Simulation summary

Q: What does rVV10 give for LaIBr2 (Cmc21) (-1% axial strain in the [100] direction)?
A: The E(ε) − E(0) is 0.498 meV atom⁻¹ and the σ_uniaxial (tensile > 0) is -0.460 GPa.

Task: estimate the PET-OMat-S+D3(BJ) (machine-learned potential) result for Sr2OI2 (Ibam) (-1% biaxial strain in the (100) plane).
Answer: E(ε) − E(0) 0.915 meV atom⁻¹ and ⟨σ∥⟩ (tension positive) -0.462 GPa

Task: estimate the MACE-MPA-0 (machine-learned potential) result for BaScSiF (P4/nmm) (-0.75% biaxial strain in the (100) plane).
Answer: E(ε) − E(0) 0.673 meV atom⁻¹ and ⟨σ∥⟩ (tension positive) -0.572 GPa

Task: estimate the r2SCAN result for ordered In0.2Al0.8P0.2As0.8 (R3m) (-0.75% axial strain in the [0001] direction).
Answer: E(ε) − E(0) 0.554 meV atom⁻¹ and σ_uniaxial (tensile > 0) -1.010 GPa

Task: estimate the Tersoff (force field) result for Ge3Si11 (R3m) (+2.4% uniaxial strain along [1-100]).
Answer: E(ε) − E(0) 5.193 meV atom⁻¹ and σ_uniaxial (tensile > 0) 3.388 GPa

Q: What does PET-MAD-S 1.6 (machine-learned potential) give for BN (F-43m) (+1.2% uniaxial strain along [001])?
A: The E(ε) − E(0) is 1.781 meV atom⁻¹ and the σ_uniaxial (tensile > 0) is 8.055 GPa.

Q: What does PET-MAD-S 1.6 (machine-learned potential) give for Zr2P2O (C2/m) (biaxially strained by -2% in the (100) plane)?
A: The E(ε) − E(0) is 10.82 meV atom⁻¹ and the ⟨σ∥⟩ (tension positive) is -4.678 GPa.

Task: estimate the PET-MAD-S 1.6 (machine-learned potential) result for Ca3SiO (Imma) (-2% biaxial strain in the (001) plane).
Answer: E(ε) − E(0) 7.878 meV atom⁻¹ and ⟨σ∥⟩ (tension positive) -3.150 GPa

Task: estimate the r2SCAN result for GaBP2 (P-4m2) (+0.8% axial strain in the [100] direction).
Answer: E(ε) − E(0) 0.729 meV atom⁻¹ and σ_uniaxial (tensile > 0) 1.808 GPa

Task: estimate the PBEsol result for BiNbO4 (Cmc21) (biaxially strained by +2% in the (001) plane).
Answer: E(ε) − E(0) 7.986 meV atom⁻¹ and ⟨σ∥⟩ (tension positive) 4.594 GPa

Q: What does HSEsol give for HfAg5 (P4/mmm) (biaxially strained by +1% in the (001) plane) (remark: doubtful)?
A: The E(ε) − E(0) is 1.320 meV atom⁻¹.

Q: What does PET-OMat-S (machine-learned potential) give for ordered Sn0.25Si0.75 (P-6m2) (+1% axial strain in the [0001] direction)?
A: The E(ε) − E(0) is 0.957 meV atom⁻¹ and the σ_uniaxial (tensile > 0) is 1.318 GPa.

Task: estimate the GFN1-xTB (tight binding) result for In3GaN4 (I-42m) (+1% biaxial strain in the (001) plane).
Answer: E(ε) − E(0) 1.073 meV atom⁻¹ and ⟨σ∥⟩ (tension positive) 1.065 GPa

Q: What does MACE-MPA-0 (machine-learned potential) give for ordered In0.5Ga0.5As0.25P0.5Sb0.25 (P2) (biaxially strained by +2% in the (100) plane)?
A: The E(ε) − E(0) is 4.635 meV atom⁻¹ and the ⟨σ∥⟩ (tension positive) is 1.394 GPa.

Task: estimate the r2SCAN result for Ba3HfZrTiO9 (P3m1) (+2% biaxial (0001) strain at constant perpendicular cell length).
Answer: E(ε) − E(0) 13.76 meV atom⁻¹ and ⟨σ∥⟩ (tension positive) 7.515 GPa

Task: estimate the PET-MAD-S 1.6 (machine-learned potential) result for Ca6ZrSe8 (Fm-3m) (biaxially strained by -1.5% in the (001) plane).
Answer: E(ε) − E(0) 4.319 meV atom⁻¹ and ⟨σ∥⟩ (tension positive) -1.765 GPa